Q: What does LAK on r2SCAN geometries give for an O atom (bonded to 2 In and 2 Zn; 2.76 Å from the defect) at an O vacancy with two H 4.3 Å away (charge 0; as two H on metals; the missing O was bonded to 4 In; the metals nearest to the vacant site are In at 2.2 Å, In at 2.7 Å, In at 2.7 Å, In at 2.9 Å and Zn at 3.0 Å) in amorphous indium zinc oxide with an atomic In:Zn ratio of 1:2 (remark: such values missed their lab check; a learned potential made the glass; includes a lasting rearrangement of the glass)?
A: The nuclear quadrupole coupling constant C_Q of ¹⁷O is 1.65 MHz.

Q: What does RPBE on r2SCAN geometries give for an added Pd atom in a-Ti42Si8N50 (optimized from starting points in the largest free-volume pockets, avg. over sites) (remark: the same calculation in r2SCAN missed its lab check; a learned potential made the glass; an estimate, as the glass settled further at some sites; the glass settled further at some sites; single hops understate the barrier to diffusion)?
A: The solution energy at the easiest hop's saddle against bulk Pd is 1.50 eV.